First-principles data

With PBEsol, we obtain for ZnO in the B4 (wurtzite) structure (at zero stress) (remark: not checked against measurements) a longitudinal bulk acoustic wave velocity along the c axis, open circuit of 6.37 km s⁻¹.
With PBEsol, we obtain for Y-doped wurtzite GaN with Y on 16.7% of cation sites ((0001) film, -3% biaxial strain, one Ga40Y8N48 SQS) (remark: not checked against measurements) a longitudinal bulk acoustic wave velocity along the c axis, open circuit of 7.33 km s⁻¹.
Calculations on wurtzite AlN with 8.33% La on the cation sublattice, the La atoms occupying only every other basal plane (fully relaxed Al44La4N48 supercell) with LDA yield a longitudinal bulk acoustic wave velocity along the c axis, open circuit of 9.83 km s⁻¹.
With r2SCAN+rVV10, we obtain for wurtzite AlN with 8.33% Ca and 8.33% Si on the cation sublattice (no applied stress, one SQS realization with cell contents Al40Ca4Si4N48) a longitudinal bulk acoustic wave velocity along the c axis, open circuit of 10.50 km s⁻¹.